Computed values

According to r2SCAN+rVV10, the reaction B-C + HBr → B-Br + H-C of one molecule with one B-C bond in amorphous SiBCN network in which 8% of the atoms are hydrogen (simulation cell Si$_{28}$B$_{24}$N$_{54}$C$_{8}$H$_{10}$) (at one 1.61 Å bond picked for a low transition state and for a low product, with the attacked B bonded to 2 N and 1 C, and the leaving C to 4 B at angles of 109°, 111° and 118° to the bond, at the transition state) (remark: the glass is a bond-switching model) has a Bader charge on B at the site of attack of 1.96 e, a leaving C Bader charge of -2.03 e, a Bader effective charge of the Br atom originating from the molecule of -0.32 e and a Bader charge q(H) of the transferred atom of 0.13 e.